Simulation summary

orthorhombic K2TlAg3S3 (Cmcm) | DFT-HSE06 | calculated smallest valence-to-conduction band separation at the same k-point: 2.44 eV
orthorhombic CaYCrO4 (Cmc21) | r2SCAN+U | calculated smallest valence-to-conduction band separation at the same k-point: 3.26 eV
tetragonal KMgAs (P4/nmm) | DFT-HSE06 | calculated smallest valence-to-conduction band separation at the same k-point: 1.99 eV
cubic NaLiO (P213) | DFT-HSE06 | calculated smallest valence-to-conduction band separation at the same k-point: 4.32 eV
chalcopyrite CuGaSe2 | DFT-HSE06 | calculated smallest valence-to-conduction band separation at the same k-point: 1.35 eV; vs expt.: band gap = 1.7 eV (chalcopyrite)
orthorhombic KLiZrF6 (Cmcm) | DFT-r2SCAN | calculated smallest valence-to-conduction band separation at the same k-point: 7.42 eV
BaCuO2 (Cmcm) | DFT-r2SCAN | calculated smallest valence-to-conduction band separation at the same k-point: 1.00 eV
triclinic RbAl2TaTe6 (P1) | DFT-HSE06 | calculated smallest valence-to-conduction band separation at the same k-point: 1.67 eV